| Compound | System | Method | Remark | Result |
|---|---|---|---|---|
| aluminum- and titanium-doped Pca2_1 ZrO<sub>2</sub> with the two dopants on 12.5% and 6.25% of the cation sites respectively and 3.12% of the O sites vacant for charge compensation | stress-free cell, one SQS of composition Zr<sub>26</sub>Al<sub>4</sub>Ti<sub>2</sub>O<sub>62</sub>, uniform +P to -P reversal, polar ↔ spacer layers | DFT (LDA) | the same calculation in r2SCAN+rVV10 missed its lab check; real films switch at far lower fields | homogeneous-switching coercive field from the path's steepest slope, forward 6.4 MV/cm; ideal coercive field from the steepest point of the switching energy profile, backward 5.7 MV/cm |
| the gas-phase reaction Ta(NtBu)(OtBu)3 → Ta(NtBu)(OH)(OtBu)2 + Me2C=CH2 | - | ωB97M(2)//PBE0-D3(BJ) | not checked against measurements | one-step enthalpic barrier at 298 K 241.5 kJ mol⁻¹ |